First-principles data

polar Pca2₁ HfO2 containing La on 6.25% of cation sites together with compensating O-site vacancies on 1.56% of O sites, (111)-oriented film at -1% biaxial strain, single Hf30La2O63 special quasirandom structure, lowest unconstrained polarization-switching path found for 32 formula units by HSE06 on r2SCAN+rVV10 geometries -> computed band-gap energy (at the transition state) 5.1 eV
bare Pt(111), reaction N2H4 → NH2* + NH2* (dissociative adsorption), 1.07 nm² cell by rev-vdW-DF2//r2SCAN+rVV10 (remark: r2SCAN+rVV10 missed its lab check on barriers; a structure isn't fully relaxed; its electronic state is in doubt) -> barrier height referenced to the adsorbed state 0.68 eV, saddle-point energy relative to the separated reactants -0.81 eV, reverse barrier 0.24 eV
adsorbed Ti atom on the Si termination of C54 TiSi2(011), top atoms shifted to the lowest form found in the cut's own cell, with a the shortest axis and c the longest by RPBE (remark: the same calculation in r2SCAN missed its lab check on pure metals' adatoms; its lowest form is Si vacancy plus Si adatom plus Ti adatom; a lower path may exist; a lower form of the defect may exist; uses lower magnetic states in which it wasn't relaxed; this form of the face wouldn't be stable in equilibrium) -> diffusion barrier Em along [-100] 1.37 eV, activation energy Q for [-100] diffusion, formation plus migration, at exact stoichiometry and 300 °C 1.67 eV, E‡ for migration parallel to [-100], relative to the unreconstructed defect configuration 1.13 eV, diffusion barrier Em perpendicular to [-100] 1.37 eV, Arrhenius activation energy for diffusion (formation + migration) at right angles to [-100], stoichiometric material at 300 °C 1.67 eV, Em across [-100] (from the lowest metastable state on the path) 1.13 eV
solid Fe2(CO)6(Se2), molecular crystal, space group P-1, 2 formula units per primitive cell by r2SCAN+rVV10//rev-vdW-DF2 (remark: the same calculation in rev-vdW-DF2 missed its lab check on differences between like compounds; melting and decomposition are ignored) -> log10 vapour pressure (Pa) at 0 °C -2.2, log10 vapour pressure (Pa) at 25 °C -0.7, log10 vapour pressure (Pa) at 50 °C 0.6, log10 vapour pressure (Pa) at 100 °C 2.7, temperature giving 1 Torr saturation vapor pressure over the solid 358 K
reaction AlH(CH3)2* → AlH(CH3)* + CH3* on the Al termination of θ-CuAl2(001) precovered by hfac at 2.2 per nm², 1.83 nm² cell, hfac: hexafluoroacetylacetonate by r2SCAN+rVV10//rev-vdW-DF2 (remark: the same calculation in rev-vdW-DF2 missed its lab check on clean surfaces' barriers; the layer rearranges into a lower form than its reference; counts from the reactant's rearranged layer; the search may have missed a lower arrangement of the layer) -> forward activation barrier from the adsorbed reactant 0.33 eV
the reaction SiHBr* → SiBr* + H* on Si-terminated HfSi(210) (axes b < c < a) by r2SCAN+rVV10//rev-vdW-DF2 (remark: the same calculation in rev-vdW-DF2 missed its lab check) -> forward activation barrier from the adsorbed reactant 0.52 eV
hydrogen interstitial (H_i) in the vicinity of the interface between HfO2/SiO2 and Si0.75Ge0.25(001) coherently strained to silicon, 3.7 Å into the Si0.75Ge0.25 from interface 1, the upper (001) face of Si0.75Ge0.25 against SiO2, bonded to 2 Si at charge +1, bonded to 1 Si at charge -1 by HSE06 (remark: one site in one model; this method missed its lab check) -> effective electron correlation energy, U_eff, of the defect in charge state 0 0.02 eV
diffusion of the substitutional Mn–Ru-vacancy pair along the Σ3 (111)[1-10] STGB of CsCl-type RuAl by r²SCAN (remark: not checked against measurements) -> diffusion barrier along [1-10] 2.53 eV, diffusion barrier along [11-2] 2.53 eV, lowest activation energy for migration along the boundary minus that in the bulk 0.21 eV, migration barrier in the easiest direction minus the bulk's, plus the segregation energy -0.54 eV
amorphous Ta2O5 with a surface OH density of 4.7 nm⁻², etch step HCl(g) → Cl (held as an anion, near the surface but with no covalent bond to it) + H (on 1 O) (HCl splitting its H-Cl bond, starting over Ta and O), 1.27 nm² surface cell by r2SCAN+rVV10 (remark: not checked against measurements; one patch of a glass that a learned potential made; the surface is metastable, as it has a lower form) -> adsorption energy ΔE_ads of the unreacted species (more negative = more strongly bound) -0.61 eV, product energy relative to the separated reactants -0.85 eV, reaction energy of the same dissociation, from separated reactants to the lowest product found (bonding may differ from the equation) -1.02 eV
amorphous In-Ga-Zn oxide (In:Ga:Zn = 2:1:3), Zn atom (bonded to 4 O; 3.69 Å from the defect) at interstitial H (charge +1; as a hydroxyl; nearest metals In at 2.6 Å, Ga at 2.6 Å, In at 2.7 Å, In at 3.1 Å and In at 3.2 Å) by HSE06 on r2SCAN geometries (remark: such values missed their lab check; a learned potential made the glass; includes a lasting rearrangement of the glass) -> ⁶⁷Zn NMR quadrupolar coupling parameter C_Q 27.7 MHz
Zr diffusion along the Σ13 (320)[001] symmetric tilt grain boundary in fcc Cu by RPBE (remark: the same calculation in r2SCAN missed its lab check) -> relative energy of substitutional Zr, referenced to the most stable Zr state there 0.00 eV, energy difference between the substitutional Zr–vacancy pair on Cu sites and the most stable state of Zr there 0.02 eV, energy difference between the Zr interstitial or interstitialcy and the most stable state of Zr there 0.06 eV
the reaction Mo(PF3)6* → Mo(PF3)5* + PF3* on Mo(110) precovered with 3.4 I per nm², 1.75 nm² cell by rev-vdW-DF2 (remark: this method missed its lab check on clean surfaces' barriers; the barrier may be too high, as the path starts above the reactants' lowest state; only an estimate, as no saddle converged; it binds differently on the clean surface; the clean surface's cell may differ in width; the clean surface's value is doubtful) -> transition-state energy relative to that on the clean surface, both referenced to the gas phase 0.54 eV
AlAs, beryllium substituting for aluminum adjacent to oxygen substituting for arsenic, most stable geometry for each charge state by DD-r2SCAN (remark: not checked against measurements) -> lowest eigenvalue of the elastic dipole tensor in charge state 0 (positive for lattice expansion) -19.3 eV, middle principal value of the elastic dipole tensor Pij at q = 0 (positive = expands the crystal) -19.3 eV, largest principal value of the elastic dipole tensor in charge state 0 (positive for lattice expansion) -4.6 eV
Mo3Al in Pm-3n, free-standing 0.44 nm diameter [110] nanowire, 7 atoms per repeat, as Al2Mo5, 300 K, current along the wire by RPBE on rescaled r2SCAN geometries (remark: not checked against measurements; functionals differ widely on its moments; gapped, so only thermal carriers conduct and the value is very unsure) -> Sharvin conductance 0.190 G₀, ballistic conductance per unit cross-sectional area 0.0953 ×10¹⁵ S/m², ballistic G/A as a fraction of the bulk value 0.195, relative conductivity σ/σ_bulk (constant-τ approximation, same τ for both) 0.0654, relative contribution of the higher-conductance spin channel to the ballistic conductance 78 %
c-BP, calcium substituting for boron by HSE06 (remark: not checked against measurements) -> emission bandwidth at 300 K for hole capture by a center of charge -1 0.25 eV
HfC in Fm-3m, vacancy-assisted tantalum migration, substitutional on the Hf site, paired with V_Hf by optB86b-vdW on r2SCAN geometries (remark: the same calculation in r2SCAN missed its lab check) -> Ea for diffusion at constant cv 6.14 eV
gaseous As(SMe)3, name: tris(methanethiolato)arsine by ωB97M-V without VV10//ωB97X-D3(BJ) -> net dipole moment 0.75 D
aqueous [La(C6H5O2)(H2O)8]²⁺, tricapped trigonal prismatic, singlet, ligand bound by 1 phenolic O, protonated at phenolic O; ligand, in any protonation state: catecholate by B3LYP-D4/C-PCM with no outer waters -> O–H bond length of the H with the most positive partial charge 0.970 angstrom, zero point energy EZP 758.6 kJ/mol, CN(La) 9
HfZrO4 in Pc, aluminum substituting for hafnium adjacent to hydrogen at an interstitial site, polar orthorhombic phase, Hf and Zr in alternate (001) planes, charge -1, spin 1/2, about C1 symmetry, nucleus: Hf with 7 O at 2.06 to 2.34 Å, 3.28 Å from the atom with the most spin by HSE06 (remark: hardly checked against measurements for such a metal; this charge is never the stable one; the isotropic part lacks core polarization) -> hafnium-177 hyperfine interaction tensor eigenvalue closest to zero -9.39 MHz, intermediate-magnitude principal value of the ¹⁷⁷Hf hyperfine tensor -14.0 MHz, ¹⁷⁷Hf principal hyperfine coupling constant (largest in magnitude) -16.0 MHz
bare monoclinic HfO2(001), F atom (bonded to W, and to 2 Hf of the surface; one of 2 alike) of intact adsorbed WF6, coverage 0.95 per nm² by HSE06 ΔSCF on r2SCAN+rVV10 geometries (remark: its lab check passed, but had no case like this; the surface is metastable, as it has a lower form; at best metastable, as a reacted form is lower; a bond of the surface opens) -> F 1s core-level binding energy (CLBE, from the surface's pre-adsorption vacuum level, aligned to one measured peak) 691.97 eV
amorphous layers of HfO2 and SiO2 between TiN(001) contacts with 1.7 × 10¹⁴ cm⁻² of additional oxygen, N atom (bonded to 6 Ti at 2.07 to 2.12 Å; 3.0 Å from the defect's centre; 2.1 Å into the electrode from the electrode's outer plane against the amorphous HfO2) at an N vacancy (4.2 Å into the electrode from the electrode's outer plane against the amorphous HfO2) in a stack by r²SCAN (remark: one small model of the interface; the stack has a lower, rebuilt form) -> Bader partial charge q of nitrogen (ground state) -1.88 e
alpha-Al2O3 in R-3c, germanium substituting for aluminum adjacent to germanium substituting for aluminum, charge +1, spin 1/2, about C3 symmetry, nucleus: Al with 6 O at 1.83 to 2.01 Å, 3.7 Å from the atom with the most spin, mean of 3 alike by HSE06 (remark: this charge is never the stable one; the isotropic part lacks core polarization) -> ²⁷Al isotropic hyperfine coupling constant 5.64 MHz, ²⁷Al dipolar hyperfine coupling b (A∥ = a_iso + 2b) 0.62 MHz
dissociation of adsorbed N2O into adsorbed NO and N on Ir(111) with 1.9 preadsorbed Cp ligands per nm², surface cell area 1.61 nm² by optB88-vdW//rev-vdW-DF2 (remark: the same calculation in rev-vdW-DF2 missed its lab check on clean surfaces' barriers; the layer rearranges into a lower form than its reference; the layer has a lower arrangement that the search missed; the barrier may be too high, as the path starts above the reactants' lowest state; counts from the reactant's rearranged layer; the top may be too high, as its layer is in a higher form than the reactant's) -> forward activation barrier from the adsorbed reactant 0.72 eV
excess Ag atom dissolved in porous OSG (SiCOH) at two methyl groups per three Si, q = +2, ensemble mean over amorphous models, lowest-energy site in each by r²SCAN (remark: the glass is a bond-switching model) -> Ag Bader charge 0.78 e, total spin moment of the cell 1 μ_B